Computed values

crystal & space group & functional & result & measured \\
\hline
Sr2YAlS5 & Cmc21 & r2SCAN & electron m* (∥ a) 0.32 m_0; electron effective mass along c 0.49 m_0; electron effective mass along the b axis 1.6 m_0 & - \\
LiSr2IO6 & C2/m & r2SCAN & V/N 12 Å³/atom & - \\
Sc2Pd4GeSi & Amm2 & r2SCAN & ε″ (interband, 3 eV) 13; ε″ (interband, 5 eV) 7.7 & - \\
FeIr8 & I4/mmm & r2SCAN & average interband ε₂ between 800 and 2500 nm 106 & - \\
C11H6AgNO4 & P-1 & r2SCAN+rVV10 & effective mass of holes at an angle of 12° to [1−1−1] 7.7 m_0; effective mass of holes at an angle of 9° to [11−1] 14 m_0 & - \\
RbS2IO8 & C2/m & HSE06 & theoretical smallest valence-to-conduction band separation at the same k-point 4.19 eV; theoretical band gap including spin-orbit coupling 4.11 eV; theoretical direct gap Eg,dir with spin-orbit coupling included 4.20 eV & - \\
Rb2PbMgCl6 & Fm-3m & HSE06 & theoretical bandgap energy 4.8 eV & - \\
RbGd2AgS4 & Cmcm & HSE06 & theoretical bandgap energy 2.2 eV & - \\
ScPt7P2 & I4/mmm & r2SCAN & occupation n_3d per Sc atom 1.8; Sc 3d-band center vs. EF (occupied states) -3.56 eV; occupation n_5d per Pt atom 8.9; Pt 5d-band center vs. EF (occupied states) -4.05 eV; occupation n_3p per P atom 3.5; P 3p-band center vs. EF (occupied states) -6.61 eV & - \\
Pd14CuAu & Amm2 & r2SCAN & N(EF) with SOC 1.19 per eV per atom & - \\
Ba2PdAg3In4 & P-4m2 & r2SCAN & Ba-5d N(EF) per eV per Ba atom 0.65; Pd-4d N(EF) per eV per Pd atom 0.21; Ag-4d N(EF) per eV per Ag atom 0.068; In-5s N(EF) per eV per In atom 0.063; In-5p N(EF) per eV per In atom 0.82 & - \\
HfPd2Zn & Pmmn & r2SCAN & Re εr at 633 nm wavelength 4.8; Im(ε) at 633 nm 18 & - \\
Ag4In5Ga & C2/m & r2SCAN & CIELAB lightness L* 93; redness (a*) 0.00; CIELAB b* 1; chroma in the CIE L*a*b* colour space 1 & - \\
Ag2Bi2PdO6 & C2/m & r2SCAN shifted to the HSE06 gap & theoretical absorption threshold measured from the band-gap energy 0.29 eV; direct absorption edge (α = 10 μm⁻¹) 2.21 eV; α at 589 nm (direct transitions only) 5.8 per μm; maximum theoretical PV efficiency for a 0.5-micrometer-thick absorber (direct absorption only) 23.1 % & - \\
C12H10CuN2O6 & Cc & r2SCAN+rVV10 & electron effective mass 21.00 m_0 & - \\
FeAuAl2 & P4/mmm & r2SCAN & hyperbolic bandwidth 0.00 eV; average interband ε₂ between 800 and 2500 nm 35 & - \\
Sr2Am(PO4)2 & R-3m & r2SCAN shifted to the HSE06 gap & theoretical absorption threshold measured from the band-gap energy 0.65 eV; direct absorption edge (α = 10 μm⁻¹) 3.75 eV; α at 589 nm (direct transitions only) 0.00 per μm; maximum theoretical PV efficiency for a 0.5-micrometer-thick absorber (direct absorption only) 7.0 % & - \\
Sr2CoIr2 & Immm & r2SCAN & magnetic moment per atom 0.0 Bohr magnetons per atom & - \\
Ba2BiGeS5 & Cmc2_1 & r2SCAN+rVV10 & density of states at the Fermi level 0.039 per eV per atom & - \\
Ba3Mg2 & P4/mmm & r2SCAN & d ln M/d ln V 0.99; modulus of hydrostatic compression 13.3 GPa & - \\
Y4Zn3Sn & R-3m & r2SCAN & mean Bader effective charge QB of Y 1.46 e; mean Bader effective charge QB of Zn -1.32 e; mean Bader effective charge QB of Sn -1.88 e & - \\
Pd3Ag4Bi & I4/mmm & r2SCAN & theoretical bandgap energy 0.0 eV & - \\
Mo3S4 & P-1 & r2SCAN & shear modulus of elasticity 83.4 GPa; modulus of elasticity in tension 205 GPa; transverse contraction ratio 0.23; theoretical density 6.07 g/cm³; modulus of hydrostatic compression 125 GPa; universal anisotropy index A^U 0.33 & Mo3S4 (R-3): density 5.2 g/cm³ (X-ray density from lattice parameters) \\
K3ZnH5 & I4/mcm & r2SCAN & electric field gradient Vzz at Zn -1.00 ×10²¹ V/m²; (Vxx − Vyy)/Vzz at the Zn site 0.00; magnitude of CQ(Zn) 2.96 MHz; frequency of the uppermost Zn NQR line 0.889 MHz & - \\